DFT results

Calculations on the As_Se defect in SnSSe (space group I2₁2₁2₁) (25% As) with HSE06 yield a lattice parameter a of 5.863 Å, a cell parameter along the b axis of 6.132 Å, a lattice constant c of 10.37 Å, an avg. dopant–NN distance (2 neighbors) of 2.623 Å and a volume change per atom of -2.277 %.

Calculations on ScAgZrSe₄ (space group Imma) with PBEsol yield a theoretical HOMO-LUMO gap of 0.000 eV.

With HSE03, we obtain for Mn3Pt2Ni5 (space group Pmmm) a density of electronic states g(E) within roughly 0.2 eV on either side of the Fermi level of 0.226 states/eV per atom, a spin polarization P close to the Fermi level of -3.44 % and a highest spin magnetic moment among all atomic sites of 4.025 μ_B.

With HSEsol, we obtain for a 2D form of CdZn₂Se₃ an ionization energy of 6.64 eV.

Calculations on the P_Te defect in Rb₂ZnTe₂ (space group Ibam) (1 in 12) with HSE06 yield a theoretical max. energy gap near EF of 1.355 eV, a theoretical HOMO-LUMO gap of 1.329 eV, a total magnetic moment per cell of 1 μ_B and a highest spin magnetic moment among all atomic sites of 0.466 μ_B.

Calculations on Zn substituting for B in Li3ScB2O6 (space group P21/c) (1 in 8) with PBEsol yield a total magnetic moment per cell of 1 μ_B and a highest spin magnetic moment among all atomic sites of 0.251 μ_B.

Calculations on a neutral B vacancy (site 1 of 3) in UWB4 (space group Cmmm) (24-atom cell) with OFR2 yield a density of electronic states g(E) within roughly 0.4 eV on either side of the Fermi level of 0.783 states/eV per atom, a spin polarization P close to the Fermi level of 19.02 % and a highest spin magnetic moment among all atomic sites of 1.004 μ_B.

Calculations on the Zn_Al defect (site 2 of 2) in ScAl₂B₃N₆ (space group Cm) (1 in 6) with PBEsol yield a substitutional energy of 3.55 eV.

Calculations on ZrPtNi₂Pd₂ (space group Imm2) with TM yield an average volume per atom of 14.3 Å³/atom.

With MACE-MPA-0 (machine-learned potential), we obtain for BaCaPdO₃ (space group C2/c) a ΔEf of -2.07 eV per atom.

Calculations on Pt₃SSe₂Te₃ (space group Cm) with r2SCAN+rVV10 yield a ΔEf of -0.42 eV per atom.

With PET-OMat-S (machine-learned potential), we obtain for the V_Y⁰ defect in YAu₂Si₂ (space group I4/mmm) (25-atom cell, from the pure elements) an E_form of 3.38 eV.

With LDA (VWN), we obtain for HfPd2Au (space group P4/mmm) a density of electronic states g(E) within roughly 0.2 eV on either side of the Fermi level of 0.337 states/eV per atom and a mean Fermi velocity ⟨vF⟩ of 5.998 10⁵ m/s.

Calculations on Ni substituting for Pt in Ca2Pt3Sn (space group R-3m) (1 in 12) with PET-OMat-S (machine-learned potential) yield a substitutional energy of 1.06 eV.

Calculations on a (110) film of Mg4ZnGa (about 12 Å thick, with Al for the outermost Ga) with r2SCAN-L yield a density of electronic states g(E) within roughly 0.2 eV on either side of the Fermi level of 0.463 states/eV per atom.

Calculations on the Hf_Y defect in Y₂Pt₂Bi (space group P4/mbm) (1 in 12) with optB88-vdW (remark: doubtful) yield a density of electronic states g(E) within roughly 0.4 eV on either side of the Fermi level of 0.430 states/eV per atom.